[DFT-HSE06] NiAgCu4Al2 (R3m), neutral Al-on-Ag antisite, 32-atom cell: mean density of states in a window of roughly ±0.4 eV centred on EF = 0.238 states/eV per atom
[DFT-HSE06] CoMoAs2 (P63/mmc), (10-10) surface, 14.8 Å film: mean density of states in a window of roughly ±0.2 eV centred on EF = 0.431 states/eV per atom
[N12] CsLiHgSe2 (#119): bulk modulus = 22 GPa
[HSE12] WRu3 (#139), (100) surface plane, 7.6 Å thin film: calculated energy band gap = 0.00 eV
[vdW-DF2] TiV2Ir (#216): mean density of states in a window of roughly ±0.4 eV centred on EF = 0.846 states/eV per atom
[MACE-MPA-0 (machine-learned potential)] MgHg3SeTe3 (#25): formation energy per atom = -0.40 eV/atom
[HSE03] YTeBr (Pmmn), sheet, 2 layers: calculated energy band gap = 1.93 eV
[DFT-r2SCAN] Ta7Mo (#65): mean density of states in a window of roughly ±0.4 eV centred on EF = 1.158 states/eV per atom
[DFT-HSE06] WCo3Al2 (#123), (101) surface plane, 5.3 Å thin film (remark: doubtful: it includes the strain energy of another functional's geometry): γ_surf = 3.11 J/m²
[DFT-PBEsol] La8AuZn2 (#12), (110) surface plane, 10.0 Å thin film: γ_surf = 0.96 J/m²
[DFT-r2SCAN] Ti2CrIr (P4/mmm), neutral Ir-on-Ti antisite, 32-atom cell: mean outward relaxation of the nearest neighbours around the defect = 0.015 angstrom, maximum host-atom displacement Δr_max = 0.057 angstrom
[DFT-PBEsol] TiRhCoSn (F-43m), (110) surface, 8.7 Å film (remark: not the ground state): γ_surf = 1.55 J/m²
[DFT-r2SCAN] CsRb3Ba4As2Sb2 (#107): formation energy per atom = -0.93 eV/atom
[DFT-PBEsol] stannite Cu2CdSnSe4 (I-42m), V substituting for Cu, 1 in 8 (remark: doubtful: the moment doesn't fit the electron count, so bands are partly filled on this k-mesh): net spin magnetization integrated over the cell = 2.599 Bohr magnetons, largest on-site spin moment = 2.007 Bohr magnetons
[DFT-HSE06] Bi2InSbTe6 (#44), (010) surface plane, 12.7 Å thin film (remark: doubtful: the cells may differ in a second way, such as a distortion that only some of them made, so their differences needn't come from the stated change): work function = 4.43 eV
[DFT-r2SCAN] RbCrCl3 (#15), neutral hydrogen interstitial (H_i), 40-atom host supercell (remark: not the ground state): maximum host-atom displacement Δr_max = 0.853 angstrom
[DFT-r2SCAN] Cd2Zn3S3Se2 (#44), (100) surface plane, 7.9 Å thin film: EA = 3.84 eV
[DFT-r2SCAN] rutile-type SiO2, substitutional phosphorus on the silicon site (P_Si), 1 in every 8 substituted: net spin magnetization integrated over the cell = 0.969 Bohr magnetons, largest on-site spin moment = 0.330 Bohr magnetons
[DFT-HSE06] Ga2AsSb (#31): lattice parameter along the a axis = 4.182 angstrom, unit-cell parameter b = 16.72 angstrom, c = 5.906 angstrom, D_calc = 5.406 g/cm³, mean nearest-neighbour distance = 2.511 angstrom, closest atom–atom distance = 2.461 angstrom
[DFT-PBEsol] HfNi2Si2 (#139), (100) surface plane, 3.7 Å thin film: γ_surf = 2.31 J/m²
[DFT-HSE06] Sr3CaFe4O12 (#38), neutral strontium vacancy (V_Sr) (site 1 of 3), 40-atom host supercell: mean density of states in a window of roughly ±0.4 eV centred on EF = 0.102 states/eV per atom, near-EF spin polarization = 51.37 %, largest on-site spin moment = 3.500 Bohr magnetons
[DFT-HSE06] CaCu3O4 (#223), neutral calcium vacancy (V_Ca), 32-atom host supercell: mean density of states in a window of roughly ±0.4 eV centred on EF = 0.298 states/eV per atom
[TM] Hf4Zr3C7 (#166), neutral zirconium vacancy (V_Zr) (site 2 of 2), vs. pure elements, 42 atoms/cell (remark: doubtful: it includes the strain energy of another functional's geometry): defect formation energy = 9.90 eV
[DD-r²SCANH] CsLi2BiBr6 (R-3): calculated max. energy gap near EF = 5.555 eV, calculated electronic gap between occupied and empty levels = 5.555 eV